Relaxed structures from a DFT study of Ti on Si's site next to interstitial H in SiC (P63mc)

They can include metastable forms and reference structures, such as a clean host or a free molecule. Learned potentials proposed many of the starting structures, and made any amorphous part.

A periodic cell (C80HSi79Ti, charge +1), relaxed in HSE06:
161
Lattice="-6.1457 10.6446 0 7.6821 -2.6612 -10.0564 -12.2914 -5.3223 0" pbc="T T T"
Si -4.611 -2.66 -10.036
Si 4.611 -2.659 -10.049
Si -4.614 2.658 -10.046
Si -1.531 2.66 -10.048
Si -3.07 5.32 -10.049
Si 0.006 5.322 -10.047
C -6.157 -5.357 -8.197
C -3.068 -5.352 -8.197
C -7.722 -2.651 -8.198
C -1.504 -2.651 -8.197
C 1.546 -2.66 -8.174
C 4.608 -2.667 -8.168
C -9.225 0.002 -8.176
C -6.174 0.025 -8.199
C -3.048 0.029 -8.197
C 0.002 0.003 -8.175
C 3.071 0 -8.171
C -10.757 2.659 -8.176
C -7.689 2.661 -8.179
C -4.614 2.661 -8.162
C -1.531 2.669 -8.167
C 1.525 2.665 -8.175
C -6.145 5.322 -8.169
C -3.073 5.321 -8.167
C 0.003 5.324 -8.165
C -4.614 -2.658 -8.039
Si -6.28 -3.623 -7.593
Si -2.952 -3.617 -7.59
Si -4.611 -0.735 -7.595
Si -4.612 -6.22 -7.547
Si 0.024 -3.549 -7.541
Si -7.697 -0.881 -7.548
Si -1.527 -0.88 -7.548
Si 1.536 -0.888 -7.542
Si 4.593 -0.908 -7.536
Si -9.224 1.774 -7.544
Si -6.159 1.793 -7.539
Si -3.063 1.8 -7.536
Si -0.004 1.778 -7.539
Si 3.042 1.773 -7.541
Si -7.674 4.421 -7.541
Si -4.608 4.437 -7.536
Si -1.533 4.441 -7.537
Si 1.532 4.436 -7.539
Si -3.07 7.092 -7.539
Si -0.001 7.095 -7.538
Ti -4.626 -2.649 -5.9
C -6.301 -3.633 -5.708
C -2.939 -3.623 -5.705
C -9.253 -3.545 -5.651
C -7.689 -0.885 -5.658
C -1.537 -0.885 -5.659
C 1.535 -0.887 -5.654
C -4.612 -0.711 -5.711
C -9.223 1.775 -5.652
C -6.161 1.793 -5.652
C -10.759 4.434 -5.656
C -7.678 4.422 -5.653
C -6.122 7.1 -5.652
C -7.696 -6.234 -5.646
C -10.76 -0.886 -5.648
C -12.291 1.774 -5.648
C -3.06 1.799 -5.647
C -0.01 1.777 -5.65
C -4.609 4.437 -5.647
C -1.534 4.445 -5.646
C -3.07 7.09 -5.65
Si -6.163 -5.355 -5.025
Si -7.725 -2.658 -5.031
Si -1.502 -2.654 -5.028
Si -12.292 0.004 -5.026
Si -9.228 0.004 -5.029
Si -6.17 0.029 -5.03
Si -3.052 0.031 -5.026
Si 0.003 0.004 -5.033
Si 3.067 -0.001 -5.031
Si -10.757 2.655 -5.028
Si -7.688 2.663 -5.028
Si -4.612 2.665 -5.029
Si -1.532 2.677 -5.024
Si 1.517 2.664 -5.025
Si -9.211 5.295 -5.026
Si -6.145 5.323 -5.03
Si -3.073 5.322 -5.025
Si -4.596 7.985 -5.03
Si -1.541 7.968 -5.024
H -4.389 -2.803 -4.031
C -7.685 -2.664 -3.15
C -6.145 0 -3.15
C -9.219 -5.322 -3.147
C -10.762 -2.659 -3.137
C -12.292 0.001 -3.136
C -9.221 0.001 -3.139
C -3.073 -0.002 -3.145
C -0.001 -0.002 -3.149
C -13.83 2.655 -3.136
C -10.755 2.659 -3.138
C -7.682 2.661 -3.145
C -4.611 2.659 -3.145
C -1.534 2.665 -3.136
C -12.291 5.322 -3.142
C -9.22 5.323 -3.144
C -6.149 5.322 -3.146
C -3.073 5.322 -3.137
C -7.682 7.983 -3.145
C -4.608 7.984 -3.148
C -4.594 -2.672 -2.978
Si -10.757 -4.439 -2.521
Si -7.684 -4.438 -2.515
Si -12.293 -1.768 -2.506
Si -9.222 -1.776 -2.517
Si -6.164 -1.766 -2.511
Si -3.041 -1.759 -2.47
Si -13.826 0.882 -2.507
Si -10.759 0.885 -2.508
Si -7.681 0.89 -2.519
Si -4.608 0.888 -2.515
Si -1.533 0.888 -2.519
Si -15.367 3.548 -2.52
Si -12.294 3.545 -2.515
Si -9.213 3.546 -2.517
Si -6.145 3.549 -2.516
Si -3.076 3.547 -2.517
Si -10.754 6.172 -2.466
Si -7.681 6.209 -2.513
Si -4.613 6.211 -2.52
Si -6.141 8.87 -2.517
C -10.757 -4.441 -0.633
C -12.292 -1.768 -0.599
C -9.216 -1.776 -0.627
C -6.145 -1.775 -0.621
C -13.825 0.883 -0.6
C -10.758 0.885 -0.6
C -7.673 0.89 -0.631
C -4.606 0.885 -0.624
C -1.536 0.881 -0.631
C -12.292 3.549 -0.625
C -6.143 3.55 -0.625
C -3.075 3.547 -0.626
C -15.371 3.55 -0.633
C -9.21 3.551 -0.629
C -13.827 6.208 -0.622
C -10.756 6.195 -0.593
C -7.685 6.212 -0.623
C -4.617 6.213 -0.632
C -9.207 8.875 -0.596
C -6.146 8.869 -0.626
Si -10.75 -2.675 -0.02
Si -7.68 -2.664 0
Si -9.202 0.001 -0.02
Si -6.14 -0.001 -0.002
Si -0.001 -0.004 -0.006
Si -1.544 2.648 -0.02
Si -13.839 2.672 -0.021
Si -10.745 2.675 -0.02
Si -7.677 2.663 -0.005
Si -4.612 2.659 -0.003
Si -15.367 5.322 -0.008
Si -6.15 5.324 -0.005
Si -3.092 5.323 -0.021
Si -4.614 7.985 -0.007

A periodic cell (C80HSi79Ti, charge -1), relaxed in HSE06:
161
Lattice="-6.1457 10.6446 0 7.6821 -2.6612 -10.0564 -12.2914 -5.3223 0" pbc="T T T"
Si 3.073 -0.001 -10.055
Si -0.004 -5.321 -10.047
Si -4.609 -2.661 -10.048
Si 1.534 -2.658 -10.047
Si -4.61 2.656 -10.047
Si -1.536 2.658 -10.048
C -6.145 -5.326 -8.176
C -3.074 -5.337 -8.193
C -7.686 -2.658 -8.178
C -4.607 -2.659 -8.153
C -1.526 -2.656 -8.188
C 1.538 -2.657 -8.165
C 4.609 -2.66 -8.17
C -9.22 0.001 -8.172
C -6.159 0.007 -8.192
C -3.065 0.008 -8.187
C 0.007 0.005 -8.18
C 3.075 0.003 -8.168
C -10.755 2.66 -8.171
C -7.685 2.66 -8.175
C -4.612 2.658 -8.163
C -1.535 2.662 -8.165
C 1.537 2.663 -8.171
C -6.15 5.323 -8.163
C -3.074 5.322 -8.173
C 0 5.322 -8.17
Si -3.047 -3.569 -7.567
Si -4.615 -0.854 -7.566
Si -1.53 -0.882 -7.551
Si -4.611 -6.21 -7.544
Si -6.161 -3.556 -7.532
Si 0.001 -3.544 -7.529
Si -7.684 -0.887 -7.545
Si 1.538 -0.884 -7.539
Si 4.61 -0.889 -7.537
Si -9.22 1.774 -7.541
Si -6.151 1.775 -7.54
Si -3.071 1.774 -7.528
Si 0 1.776 -7.54
Si 3.071 1.777 -7.537
Si -7.685 4.431 -7.54
Si -4.61 4.435 -7.539
Si -1.538 4.437 -7.541
Si 1.534 4.436 -7.542
Si -3.072 7.095 -7.541
Si -0.002 7.096 -7.543
C -6.246 -3.604 -5.68
C -2.946 -3.65 -5.73
C -10.759 -0.885 -5.65
C -7.692 -0.886 -5.653
C -1.508 -0.869 -5.677
C -4.635 -0.726 -5.728
C -12.292 1.773 -5.651
C -10.759 4.43 -5.653
C -7.69 -6.229 -5.647
C -9.242 -3.544 -5.648
C 1.542 -0.885 -5.649
C -9.222 1.773 -5.65
C -6.16 1.791 -5.649
C -3.062 1.783 -5.643
C -0.003 1.781 -5.649
C -7.675 4.416 -5.65
C -4.611 4.435 -5.648
C -1.535 4.441 -5.649
C -6.133 7.105 -5.643
C -3.071 7.091 -5.65
Ti -4.527 -2.614 -5.053
Si -6.159 -5.326 -5.031
Si -7.693 -2.669 -5.031
Si -1.559 -2.643 -5.016
Si -9.222 0 -5.03
Si -6.162 0.022 -5.035
Si -3.07 -0.027 -5.016
Si 0.005 0.004 -5.035
Si 3.075 0.001 -5.031
Si -10.757 2.66 -5.03
Si -7.684 2.661 -5.026
Si -4.605 2.657 -5.031
Si -1.54 2.665 -5.029
Si 1.526 2.664 -5.028
Si -9.208 5.299 -5.036
Si -6.147 5.331 -5.032
Si -3.075 5.32 -5.03
Si -0.002 5.324 -5.03
Si -4.606 7.983 -5.03
Si -1.54 7.974 -5.029
H -3.134 -1.809 -4.417
C -9.218 -5.322 -3.145
C -10.761 -2.66 -3.141
C -7.695 -2.662 -3.141
C -12.291 0.001 -3.143
C -9.221 0 -3.142
C -6.148 -0.002 -3.143
C -3.072 0.033 -3.12
C -0.002 -0.001 -3.145
C -13.828 2.655 -3.142
C -10.755 2.66 -3.143
C -7.684 2.66 -3.141
C -4.613 2.662 -3.143
C -1.534 2.668 -3.141
C -12.299 5.312 -3.141
C -9.221 5.322 -3.143
C -6.146 5.318 -3.143
C -3.074 5.32 -3.142
C -7.654 7.968 -3.12
C -4.602 7.984 -3.143
C -4.648 -2.684 -3.012
Si -3.081 -1.779 -2.558
Si -10.757 -4.439 -2.519
Si -7.682 -4.436 -2.513
Si -12.294 -1.771 -2.513
Si -9.223 -1.777 -2.515
Si -6.161 -1.779 -2.493
Si -13.829 0.883 -2.513
Si -10.755 0.887 -2.514
Si -7.68 0.886 -2.515
Si -4.609 0.89 -2.509
Si -1.537 0.893 -2.509
Si -15.363 3.548 -2.519
Si -12.294 3.545 -2.515
Si -9.217 3.55 -2.515
Si -6.144 3.549 -2.517
Si -3.075 3.545 -2.515
Si -10.766 6.197 -2.493
Si -7.679 6.208 -2.51
Si -4.611 6.209 -2.517
Si -6.14 8.866 -2.51
C -10.754 -4.439 -0.63
C -12.292 -1.772 -0.621
C -9.221 -1.775 -0.624
C -6.159 -1.767 -0.601
C -13.828 0.884 -0.622
C -10.755 0.887 -0.623
C -7.68 0.89 -0.626
C -4.612 0.887 -0.616
C -1.531 0.889 -0.619
C -15.366 3.55 -0.63
C -12.293 3.545 -0.625
C -9.215 3.548 -0.626
C -6.142 3.55 -0.625
C -3.073 3.547 -0.623
C -13.826 6.21 -0.618
C -10.755 6.193 -0.602
C -7.684 6.206 -0.617
C -4.61 6.21 -0.625
C -9.21 8.875 -0.625
C -6.141 8.872 -0.618
Si -10.756 -2.668 -0.011
Si -9.214 0.002 -0.007
Si -3.071 -0.007 -0.003
Si 0.001 -0.001 0
Si -13.834 2.663 -0.011
Si -10.751 2.664 -0.006
Si -7.678 2.663 -0.005
Si -1.536 2.659 0
Si -15.365 5.322 -0.003
Si -6.147 5.323 0
Si -3.076 5.322 -0.002
Si -10.75 7.986 -0.012
Si -7.687 7.988 -0.004
Si -4.61 7.985 -0.002

A periodic cell (C80HSi79Ti, charge +1), relaxed in DD-r2SCAN (15.1% exact exchange):
161
Lattice="-6.1389 10.6329 0 7.6736 -2.6582 -10.0476 -12.2778 -5.3164 0" pbc="T T T"
Si 0.002 -5.319 -10.045
Si -4.605 -2.658 -10.029
Si 4.607 -2.657 -10.04
Si -4.608 2.655 -10.036
Si -1.528 2.657 -10.038
Si -3.067 5.314 -10.039
Si 0.006 5.316 -10.038
C -6.15 -5.351 -8.189
C -3.063 -5.346 -8.189
C 1.545 -2.657 -8.165
C 4.604 -2.665 -8.16
C -7.711 -2.65 -8.189
C -1.501 -2.649 -8.189
C -9.213 0.001 -8.168
C -6.165 0.024 -8.19
C -3.044 0.028 -8.189
C 0.003 0.003 -8.167
C 3.068 0 -8.163
C -10.744 2.656 -8.168
C -7.68 2.657 -8.171
C -4.608 2.658 -8.155
C -1.528 2.666 -8.16
C 1.524 2.662 -8.167
C -6.138 5.315 -8.161
C -3.069 5.315 -8.159
C 0.003 5.318 -8.158
C -4.607 -2.656 -8.031
Si -6.271 -3.619 -7.584
Si -2.947 -3.614 -7.582
Si -4.605 -0.735 -7.586
Si -4.606 -6.214 -7.54
Si 0.026 -3.546 -7.533
Si -7.687 -0.88 -7.541
Si -1.525 -0.879 -7.541
Si 1.535 -0.887 -7.534
Si 4.588 -0.907 -7.529
Si -9.212 1.771 -7.536
Si -6.151 1.791 -7.532
Si -3.059 1.797 -7.528
Si -0.003 1.775 -7.532
Si 3.039 1.771 -7.533
Si -7.664 4.415 -7.533
Si -4.602 4.432 -7.529
Si -1.531 4.436 -7.529
Si 1.531 4.431 -7.532
Si -3.066 7.084 -7.531
Si 0 7.087 -7.531
Ti -4.617 -2.648 -5.89
C -6.294 -3.631 -5.702
C -2.931 -3.622 -5.701
C -7.679 -0.885 -5.652
C -1.535 -0.884 -5.653
C -4.605 -0.709 -5.704
C -10.746 4.429 -5.65
C -7.687 -6.228 -5.641
C -9.242 -3.542 -5.645
C -10.747 -0.885 -5.642
C 1.534 -0.886 -5.648
C -12.277 1.772 -5.642
C -9.211 1.772 -5.646
C -6.153 1.79 -5.646
C -3.056 1.797 -5.641
C -0.009 1.775 -5.644
C -7.668 4.416 -5.647
C -4.603 4.432 -5.642
C -1.531 4.439 -5.641
C -6.114 7.092 -5.646
C -3.066 7.082 -5.644
Si -6.155 -5.349 -5.02
Si -7.715 -2.655 -5.025
Si -1.5 -2.652 -5.022
Si -12.277 0.004 -5.021
Si -9.217 0.003 -5.024
Si -6.161 0.028 -5.023
Si -3.048 0.03 -5.021
Si 0.004 0.003 -5.027
Si 3.065 -0.001 -5.026
Si -10.744 2.652 -5.022
Si -7.678 2.659 -5.022
Si -4.605 2.662 -5.024
Si -1.529 2.673 -5.019
Si 1.517 2.661 -5.02
Si -9.2 5.289 -5.021
Si -6.136 5.316 -5.025
Si -3.068 5.316 -5.02
Si -4.59 7.975 -5.025
Si -1.538 7.959 -5.019
H -4.427 -2.779 -4.026
C -9.208 -5.316 -3.144
C -10.749 -2.657 -3.134
C -7.676 -2.661 -3.146
C -12.277 0 -3.133
C -9.21 0.001 -3.136
C -6.137 -0.001 -3.146
C -3.069 -0.002 -3.141
C 0 -0.002 -3.146
C -13.813 2.652 -3.133
C -10.742 2.656 -3.135
C -7.673 2.658 -3.141
C -4.605 2.656 -3.141
C -1.532 2.662 -3.133
C -12.277 5.316 -3.139
C -9.209 5.317 -3.141
C -6.141 5.316 -3.143
C -3.069 5.316 -3.134
C -7.673 7.974 -3.142
C -4.602 7.975 -3.144
C -4.592 -2.668 -2.969
Si -10.744 -4.434 -2.518
Si -7.675 -4.433 -2.511
Si -12.278 -1.767 -2.503
Si -9.211 -1.774 -2.514
Si -6.159 -1.762 -2.502
Si -3.037 -1.757 -2.469
Si -13.81 0.881 -2.505
Si -10.746 0.884 -2.506
Si -7.672 0.889 -2.515
Si -4.602 0.886 -2.512
Si -1.531 0.887 -2.516
Si -15.349 3.544 -2.517
Si -12.28 3.54 -2.512
Si -9.203 3.542 -2.514
Si -6.137 3.544 -2.513
Si -3.072 3.543 -2.513
Si -10.742 6.165 -2.465
Si -7.672 6.202 -2.51
Si -4.607 6.204 -2.517
Si -6.133 8.86 -2.514
C -10.744 -4.437 -0.632
C -12.278 -1.767 -0.598
C -9.205 -1.774 -0.626
C -6.139 -1.773 -0.616
C -13.809 0.882 -0.599
C -10.745 0.884 -0.599
C -7.664 0.889 -0.63
C -4.6 0.884 -0.622
C -1.533 0.88 -0.63
C -15.353 3.546 -0.631
C -12.278 3.544 -0.624
C -9.199 3.547 -0.628
C -6.136 3.545 -0.623
C -3.071 3.542 -0.625
C -13.811 6.201 -0.621
C -10.743 6.188 -0.593
C -7.675 6.205 -0.622
C -4.611 6.206 -0.631
C -9.197 8.864 -0.597
C -6.139 8.859 -0.625
Si -10.737 -2.672 -0.019
Si -9.191 0.001 -0.019
Si -6.133 0 0.001
Si 0 -0.004 -0.005
Si -1.542 2.644 -0.019
Si -13.823 2.669 -0.02
Si -10.733 2.671 -0.018
Si -7.668 2.66 -0.004
Si -4.606 2.656 -0.001
Si -15.349 5.315 -0.007
Si -6.143 5.317 -0.004
Si -3.087 5.317 -0.019
Si -4.608 7.975 -0.006

A periodic cell (C80HSi79Ti, charge -1), relaxed in DD-r2SCAN (15.1% exact exchange):
161
Lattice="-6.1389 10.6329 0 7.6736 -2.6582 -10.0476 -12.2778 -5.3164 0" pbc="T T T"
Si -0.004 -5.314 -10.038
Si -4.603 -2.658 -10.039
Si 1.533 -2.655 -10.038
Si 3.07 -0.001 -10.045
Si -4.604 2.654 -10.038
Si -1.534 2.655 -10.039
C -6.138 -5.32 -8.168
C -3.07 -5.331 -8.185
C -7.678 -2.655 -8.17
C -1.524 -2.653 -8.18
C 1.537 -2.654 -8.158
C 4.604 -2.658 -8.163
C -9.21 0.001 -8.165
C -6.152 0.008 -8.185
C -3.061 0.008 -8.18
C 0.007 0.005 -8.173
C 3.072 0.003 -8.161
C -10.743 2.657 -8.163
C -7.677 2.657 -8.168
C -4.607 2.656 -8.156
C -1.533 2.659 -8.158
C 1.535 2.66 -8.164
C -6.143 5.317 -8.156
C -3.07 5.316 -8.166
C 0 5.317 -8.163
C -4.602 -2.656 -8.144
Si -3.043 -3.565 -7.559
Si -4.609 -0.852 -7.558
Si -4.605 -6.203 -7.537
Si -6.154 -3.552 -7.524
Si 0.001 -3.54 -7.521
Si -7.675 -0.885 -7.538
Si -1.527 -0.881 -7.544
Si 1.537 -0.883 -7.532
Si 4.605 -0.888 -7.531
Si -9.21 1.772 -7.534
Si -6.144 1.773 -7.533
Si -3.067 1.773 -7.521
Si 0 1.774 -7.533
Si 3.068 1.775 -7.53
Si -7.676 4.427 -7.533
Si -4.605 4.431 -7.532
Si -1.536 4.432 -7.534
Si 1.532 4.432 -7.535
Si -3.069 7.087 -7.534
Si -0.002 7.088 -7.536
C -6.241 -3.601 -5.676
C -2.941 -3.647 -5.726
C -1.505 -0.867 -5.672
C -4.631 -0.723 -5.724
C -7.682 -6.222 -5.642
C -9.232 -3.54 -5.642
C -10.747 -0.884 -5.645
C -7.683 -0.885 -5.648
C 1.54 -0.884 -5.644
C -12.278 1.771 -5.645
C -9.211 1.772 -5.645
C -6.153 1.79 -5.644
C -3.059 1.78 -5.637
C -0.003 1.779 -5.644
C -10.747 4.425 -5.648
C -7.666 4.411 -5.645
C -4.605 4.43 -5.643
C -1.533 4.436 -5.644
C -6.127 7.098 -5.637
C -3.067 7.083 -5.645
Si -6.152 -5.32 -5.026
Si -7.684 -2.666 -5.027
Ti -4.52 -2.61 -5.048
Si -1.56 -2.638 -5.01
Si -9.212 0 -5.025
Si -6.155 0.023 -5.03
Si -3.066 -0.03 -5.01
Si 0.005 0.004 -5.03
Si 3.071 0.001 -5.026
Si -10.745 2.658 -5.025
Si -7.675 2.658 -5.022
Si -4.599 2.654 -5.026
Si -1.538 2.662 -5.024
Si 1.525 2.661 -5.023
Si -9.197 5.293 -5.031
Si -6.14 5.325 -5.027
Si -3.071 5.315 -5.025
Si -0.001 5.319 -5.025
Si -4.602 7.974 -5.025
Si -1.538 7.966 -5.024
H -3.127 -1.806 -4.411
C -9.208 -5.316 -3.142
C -10.749 -2.657 -3.138
C -7.686 -2.659 -3.138
C -12.277 0.002 -3.14
C -9.21 0 -3.139
C -6.141 -0.002 -3.14
C -3.068 0.034 -3.116
C -0.002 -0.001 -3.142
C -13.813 2.652 -3.139
C -10.743 2.657 -3.14
C -7.675 2.657 -3.139
C -4.608 2.66 -3.14
C -1.532 2.665 -3.138
C -12.285 5.306 -3.138
C -9.21 5.316 -3.14
C -6.139 5.313 -3.14
C -3.07 5.315 -3.139
C -7.643 7.959 -3.116
C -4.597 7.975 -3.14
C -4.643 -2.681 -3.009
Si -3.077 -1.777 -2.559
Si -10.745 -4.434 -2.517
Si -7.674 -4.431 -2.51
Si -12.28 -1.769 -2.51
Si -9.212 -1.774 -2.512
Si -6.154 -1.777 -2.491
Si -13.813 0.883 -2.511
Si -10.743 0.886 -2.511
Si -7.671 0.886 -2.512
Si -4.603 0.889 -2.506
Si -1.535 0.892 -2.506
Si -15.346 3.544 -2.516
Si -12.28 3.541 -2.512
Si -9.207 3.546 -2.512
Si -6.137 3.545 -2.515
Si -3.071 3.542 -2.512
Si -10.754 6.191 -2.491
Si -7.67 6.201 -2.507
Si -4.605 6.203 -2.514
Si -6.133 8.857 -2.507
C -10.742 -4.434 -0.629
C -12.278 -1.77 -0.62
C -9.21 -1.772 -0.623
C -6.152 -1.765 -0.6
C -13.812 0.884 -0.621
C -10.743 0.886 -0.622
C -7.671 0.889 -0.625
C -4.606 0.886 -0.615
C -1.529 0.888 -0.618
C -15.349 3.546 -0.629
C -12.279 3.542 -0.624
C -9.204 3.544 -0.625
C -6.135 3.546 -0.624
C -3.069 3.543 -0.622
C -13.811 6.203 -0.618
C -10.743 6.187 -0.601
C -7.675 6.2 -0.616
C -4.605 6.204 -0.624
C -9.199 8.865 -0.624
C -6.134 8.862 -0.617
Si -10.744 -2.665 -0.01
Si -9.203 0.002 -0.006
Si -3.067 -0.007 -0.003
Si -13.818 2.66 -0.01
Si -10.739 2.661 -0.006
Si -7.669 2.661 -0.005
Si -1.534 2.656 0.001
Si -15.347 5.316 -0.003
Si -6.14 5.318 0
Si -3.072 5.316 -0.001
Si -10.737 7.978 -0.011
Si -7.679 7.979 -0.004
Si -4.605 7.976 -0.001
Si -6.138 10.632 0

A periodic cell (C80HSi79Ti, charge +1), relaxed in r2SCAN:
161
Lattice="-6.1558 10.6621 0 7.6947 -2.6655 -10.0771 -12.3115 -5.3311 0" pbc="T T T"
Si 0.001 -5.334 -10.073
Si -4.617 -2.665 -10.06
Si 1.544 -2.665 -10.075
Si 4.619 -2.665 -10.07
Si -4.62 2.662 -10.066
Si -1.533 2.664 -10.068
Si -3.075 5.329 -10.068
Si 0.006 5.33 -10.068
C -6.167 -5.366 -8.213
C -3.071 -5.362 -8.214
C -7.732 -2.657 -8.213
C -1.505 -2.656 -8.213
C 1.55 -2.664 -8.188
C 4.617 -2.672 -8.185
C -9.238 0.001 -8.192
C -6.182 0.024 -8.214
C -3.052 0.028 -8.213
C 0.003 0.003 -8.191
C 3.077 0 -8.187
C -10.774 2.663 -8.192
C -7.7 2.664 -8.195
C -4.62 2.665 -8.179
C -1.532 2.674 -8.184
C 1.529 2.669 -8.192
C -6.155 5.33 -8.184
C -3.077 5.329 -8.183
C 0.004 5.333 -8.183
C -4.619 -2.664 -8.059
Si -4.619 -6.231 -7.562
Si -6.288 -3.629 -7.606
Si -2.954 -3.624 -7.605
Si 0.026 -3.556 -7.554
Si -7.708 -0.883 -7.563
Si -1.529 -0.882 -7.563
Si 1.539 -0.889 -7.556
Si 4.601 -0.91 -7.551
Si -4.617 -0.738 -7.608
Si -9.237 1.776 -7.558
Si -6.168 1.796 -7.553
Si -3.067 1.802 -7.551
Si -0.003 1.78 -7.554
Si 3.048 1.775 -7.555
Si -7.685 4.427 -7.555
Si -4.614 4.444 -7.551
Si -1.535 4.448 -7.551
Si 1.535 4.443 -7.554
Si -3.074 7.103 -7.553
Si 0.001 7.106 -7.554
Ti -4.627 -2.657 -5.912
C -7.708 -6.246 -5.658
C -9.267 -3.551 -5.662
C -6.313 -3.642 -5.719
C -2.934 -3.635 -5.718
C -10.777 -0.888 -5.659
C -7.7 -0.887 -5.668
C -1.539 -0.887 -5.67
C 1.538 -0.889 -5.664
C -4.617 -0.709 -5.722
C -12.31 1.777 -5.659
C -9.237 1.777 -5.663
C -6.17 1.795 -5.662
C -3.063 1.802 -5.658
C -0.009 1.779 -5.661
C -10.775 4.441 -5.667
C -7.689 4.427 -5.663
C -4.615 4.444 -5.658
C -1.535 4.451 -5.658
C -6.13 7.111 -5.662
C -3.074 7.101 -5.66
Si -6.172 -5.364 -5.035
Si -7.735 -2.663 -5.039
Si -1.503 -2.66 -5.037
Si -12.31 0.003 -5.035
Si -9.242 0.003 -5.038
Si -6.178 0.027 -5.038
Si -3.056 0.03 -5.036
Si 0.004 0.003 -5.042
Si 3.074 -0.001 -5.04
Si -10.774 2.659 -5.037
Si -7.699 2.666 -5.036
Si -4.618 2.669 -5.038
Si -1.533 2.681 -5.033
Si 1.521 2.668 -5.034
Si -9.224 5.303 -5.036
Si -6.153 5.331 -5.039
Si -3.076 5.33 -5.035
Si -4.602 7.997 -5.039
Si -1.542 7.981 -5.034
H -4.479 -2.766 -4.041
C -9.233 -5.331 -3.153
C -7.696 -2.668 -3.154
C -6.154 -0.001 -3.154
C -3.077 -0.002 -3.151
C 0 -0.002 -3.155
C -7.694 2.665 -3.151
C -4.617 2.663 -3.151
C -9.235 5.332 -3.15
C -6.157 5.331 -3.152
C -7.694 7.996 -3.152
C -4.615 7.997 -3.153
C -10.778 -2.664 -3.143
C -12.311 0 -3.142
C -9.235 0.001 -3.146
C -13.851 2.659 -3.143
C -10.772 2.663 -3.145
C -1.536 2.669 -3.142
C -12.311 5.33 -3.149
C -3.077 5.33 -3.143
C -4.607 -2.674 -2.974
Si -10.773 -4.446 -2.525
Si -7.696 -4.445 -2.518
Si -12.312 -1.772 -2.511
Si -9.236 -1.779 -2.521
Si -6.177 -1.767 -2.504
Si -3.046 -1.763 -2.479
Si -13.848 0.883 -2.513
Si -10.776 0.886 -2.514
Si -7.693 0.892 -2.522
Si -4.615 0.889 -2.519
Si -1.535 0.889 -2.524
Si -15.391 3.554 -2.524
Si -12.313 3.55 -2.52
Si -9.228 3.551 -2.521
Si -6.154 3.554 -2.521
Si -3.08 3.552 -2.521
Si -10.771 6.182 -2.474
Si -7.693 6.219 -2.518
Si -4.619 6.221 -2.524
Si -6.15 8.884 -2.522
C -10.774 -4.449 -0.634
C -12.311 -1.772 -0.601
C -9.23 -1.779 -0.627
C -6.157 -1.777 -0.615
C -13.847 0.884 -0.601
C -10.774 0.887 -0.602
C -7.685 0.891 -0.631
C -4.613 0.886 -0.624
C -1.537 0.882 -0.632
C -15.395 3.555 -0.633
C -12.312 3.554 -0.626
C -9.225 3.557 -0.63
C -6.153 3.555 -0.625
C -3.079 3.552 -0.627
C -13.849 6.218 -0.622
C -10.772 6.206 -0.596
C -7.696 6.222 -0.624
C -4.623 6.223 -0.633
C -9.223 8.888 -0.6
C -6.155 8.884 -0.627
Si -10.767 -2.68 -0.019
Si -9.216 0.001 -0.019
Si -13.86 2.676 -0.019
Si -10.762 2.679 -0.018
Si -7.689 2.667 -0.004
Si -4.618 2.663 -0.001
Si -1.546 2.652 -0.018
Si -15.391 5.33 -0.007
Si -6.159 5.332 -0.003
Si -3.095 5.331 -0.019
Si -4.62 7.997 -0.005
Si -6.156 10.658 -0.005
